DFT results

RhNiCuGa, (110) film, about 8 Å thick, with Au for the outermost Cu by DFT (PBEsol) (remark: doubtful) -> N(E) within ~0.2 eV of EF 0.725 states/eV per atom
Au₃In₃Sn₂ (Pmm2), (110) facet, 4.8 Å film by r2SCAN meta-GGA -> electron work function 4.52 eV
MgY₂S₄ (Cmc2₁), neutral missing yttrium atom (6-fold site), 28-atom cell, from the pure elements by PET-OMat-S (machine-learned potential) -> ΔEf 8.69 eV
Na₂LiRh₃S₆ (R3̄) by r2SCAN meta-GGA -> electron effective mass m* 0.42 m_0
Pt3Al (Pm-3m), Si substituting for Al, 1 in 8 by MACE-MPA-0 (machine-learned potential) -> substitutional energy 1.26 eV
ScTe (scandium monotelluride) (P4/nmm), (110) facet, 5.6 Å film by BEEF-vdW (remark: doubtful: it includes the strain energy of another functional's geometry) -> surface energy σ 0.29 J/m²
Cd8SSeTe6 (R3m), neutral Te vacancy (site 3 of 6), 48-atom cell, from the pure elements by PET-OMAD-S (machine-learned potential) -> ΔEf 2.27 eV
KNa₂Ag₃P₂ (R3̄m), lead substitutional on silver, 1 in 12 by HSE06 hybrid DFT -> calculated max. energy gap near EF 0.498 eV, calculated gap between the highest occupied and lowest unoccupied levels 0.000 eV